DFT results

Hf3Ge3N8 in R-3m by DFT-LDA (remark: doubtful: it includes the strain energy of another functional's geometry) => mixing energy relative to Ge3N4 and Hf3N4 in the Fd-3m structure 180.1 meV/atom